According to r²SCAN+rVV10, the etch step (*O)SiF3 + HCl(g) → *OH + SiClF3(g) (HCl breaking the last Si-O back bond; once the site has reacted with 2 HF) on amorphous SiO2 with 1.4 free OH per nm² (at the Si that starts bonded to F at 1.56, F at 1.57, F at 1.58 and O at 1.59 Å, whose 1.59 Å bond breaks, 1.45 nm² cell) (remark: one patch of a glass that a learned potential made; one site of one small amorphous model; the surface is metastable, as it has a lower form) has a length of the new oxygen–hydrogen bond in the reaction product of 0.97 Å.